Computed values

Fm-3m BaO(100) on P42/mnm SnO2(100) by r²SCAN+rVV10 with HSE06 band edges → VBO (film − the substrate) 2.75 eV, CBO (film − the substrate) 3.12 eV
LiCl(100) (Fm-3m)/Sr3P2O8(01-12) (R-3m) interface by r²SCAN+rVV10 → work of separation 0.730 J/m2, shortest nearest-neighbour distance across the interface 1.85 angstrom, interface dipole 0.677 eV
TiW(100) (Fd-3m) [bcc (100)]/CaS(100) (Fm-3m) interface by r²SCAN+rVV10 (remark: this method failed a lab check: work of separation) → work of separation 1.09 J/m2
WO3(001) (P4/nmm)/BiOF(001) (P4/nmm) interface by r²SCAN+rVV10 → work of separation 0.277 J/m2, shortest nearest-neighbour distance across the interface 2.67 angstrom, interface dipole -0.0942 eV